formula & symmetry & case & theory & V/N [Å^3/atom] \\
\hline
Ga2Li2SeTe3 & Fmm2, No. 42 & under 4.5 GPa & PBE+D4 & 22.0 \\